Crystal & Case & Functional & Density of states within about 0.2 eV of the Fermi level [states/eV per atom] \\
\hline
WC-type NbN & +2% equibiaxial strain in (11-20), other strain components zero & LDA (VWN) & 0.112 \\